Simulation summary

CdInIrRh (F4̄3m, #216) was studied in PET-OMat-S (machine-learned potential), where its longitudinal wave speed cL in a polycrystal equals 4.325 km/s, its vt (polycrystal) equals 2.218 km/s and its Debye temperature derived from elastic moduli equals 287.8 K. AuClCsRb (F4̄3m, #216) was studied in PET-MAD-S 1.6+D3(BJ) (machine-learned potential), where its longitudinal wave speed cL in a polycrystal equals 2.200 km/s, its vt (polycrystal) equals 1.295 km/s and its Debye temperature derived from elastic moduli equals 131.4 K. Cu₄GaLa (Cmmm, #65) was studied in GGA-PBEsol, where its longitudinal wave speed cL in a polycrystal equals 4.546 km/s, its vt (polycrystal) equals 2.305 km/s and its Debye temperature derived from elastic moduli equals 307.1 K. K2Y2Se3S (Cm) was studied in GGA-PBEsol (remark: doubtful: it relaxed to a cell whose proportions differ from the given one's by over 8%), where its longitudinal wave speed cL in a polycrystal equals 4.232 km/s, its vt (polycrystal) equals 2.420 km/s and its Debye temperature derived from elastic moduli equals 264.5 K. Within HSE06, Si5GeP8 (R-3m) is found to have a longitudinal wave speed cL in a polycrystal of 7.341 km/s, a vt (polycrystal) of 3.721 km/s and a Debye temperature derived from elastic moduli of 480.8 K. NbMo2 (Cmmm) was studied in GGA-PBEsol, where its longitudinal wave speed cL in a polycrystal equals 6.274 km/s, its vt (polycrystal) equals 3.272 km/s and its Debye temperature derived from elastic moduli equals 432.8 K. Within r²SCAN, Mo₂Nb₅V (C2, #5) is found to have a longitudinal wave speed cL in a polycrystal of 5.337 km/s, a vt (polycrystal) of 2.120 km/s and a Debye temperature derived from elastic moduli of 279.2 K. Within EAM (force field), AgPdTi₆ (Pm3̄, #200) is found to have a longitudinal wave speed cL in a polycrystal of 4.640 km/s, a vt (polycrystal) of 1.639 km/s and a Debye temperature derived from elastic moduli of 211.8 K. Within PET-OMAD-S (machine-learned potential), La₂PdPt (Fm3̄m, #225) is found to have a longitudinal wave speed cL in a polycrystal of 3.045 km/s, a vt (polycrystal) of 0.947 km/s and a Debye temperature derived from elastic moduli of 111.8 K. Al₂Au₃RhS₆ (C2/m, #12) was studied in GGA-PBEsol, where its longitudinal wave speed cL in a polycrystal equals 4.486 km/s, its vt (polycrystal) equals 2.204 km/s and its Debye temperature derived from elastic moduli equals 277.5 K. Nb₂Pd₃Pt (Pmm2, #25) was studied in GGA-PBEsol, where its longitudinal wave speed cL in a polycrystal equals 5.346 km/s, its vt (polycrystal) equals 2.751 km/s and its Debye temperature derived from elastic moduli equals 369.2 K. AgAuMgTi (F4̄3m, #216) was studied in PET-MAD-S 1.6 (machine-learned potential), where its longitudinal wave speed cL in a polycrystal equals 3.888 km/s, its vt (polycrystal) equals 1.921 km/s and its Debye temperature derived from elastic moduli equals 248.3 K. Al₃As₅GaIn (Imm2, #44) was studied in GGA-PBEsol, where its longitudinal wave speed cL in a polycrystal equals 5.129 km/s, its vt (polycrystal) equals 2.875 km/s and its Debye temperature derived from elastic moduli equals 330.9 K. MnSTe (F-43m) was studied in GGA-PBEsol, where its longitudinal wave speed cL in a polycrystal equals 4.380 km/s, its vt (polycrystal) equals 2.449 km/s and its Debye temperature derived from elastic moduli equals 307.4 K. Within GGA-PBEsol, Cs₃Pd₂RbSe₃Te (P1, #1) is found to have a longitudinal wave speed cL in a polycrystal of 2.683 km/s, a vt (polycrystal) of 1.317 km/s and a Debye temperature derived from elastic moduli of 138.6 K. CoCu4In (F-43m) was studied in PET-OMat-S (machine-learned potential) (remark: not the ground state), where its longitudinal wave speed cL in a polycrystal equals 4.407 km/s, its vt (polycrystal) equals 2.099 km/s and its Debye temperature derived from elastic moduli equals 295.5 K. Within PET-OMAD-S+D3(BJ) (machine-learned potential), LiPbRhZr (F4̄3m, #216) is found to have a longitudinal wave speed cL in a polycrystal of 4.521 km/s, a vt (polycrystal) of 2.357 km/s and a Debye temperature derived from elastic moduli of 309.4 K. Within GGA-PBEsol, MgO₆RuSn₂ (C2/m, #12) is found to have a longitudinal wave speed cL in a polycrystal of 5.538 km/s, a vt (polycrystal) of 2.745 km/s and a Debye temperature derived from elastic moduli of 405.9 K. Al₂AsInP₂ (Cm, #8) was studied in r²SCAN, where its longitudinal wave speed cL in a polycrystal equals 6.075 km/s, its vt (polycrystal) equals 3.429 km/s and its Debye temperature derived from elastic moduli equals 400.2 K. Within PET-MAD-S 1.6 (machine-learned potential), AlAsGa₃P₂Sb (Pmm2, #25) is found to have a longitudinal wave speed cL in a polycrystal of 5.194 km/s, a vt (polycrystal) of 3.016 km/s and a Debye temperature derived from elastic moduli of 350.8 K. Within GGA-PBEsol, Br₄CaCl₂Li₂Mg (P1, #1) is found to have a longitudinal wave speed cL in a polycrystal of 3.760 km/s, a vt (polycrystal) of 2.021 km/s and a Debye temperature derived from elastic moduli of 232.9 K. Mg3ZnSTe3 (Pmm2) was studied in GGA-PBEsol, where its longitudinal wave speed cL in a polycrystal equals 4.019 km/s, its vt (polycrystal) equals 1.961 km/s and its Debye temperature derived from elastic moduli equals 213.4 K. Within r²SCAN, N₃Ta₂W (R32, #155) is found to have a longitudinal wave speed cL in a polycrystal of 6.560 km/s, a vt (polycrystal) of 3.748 km/s and a Debye temperature derived from elastic moduli of 564.2 K. In4AlP2N3 (Imm2) was studied in GGA-PBEsol, where its longitudinal wave speed cL in a polycrystal equals 5.475 km/s, its vt (polycrystal) equals 2.833 km/s and its Debye temperature derived from elastic moduli equals 361.5 K.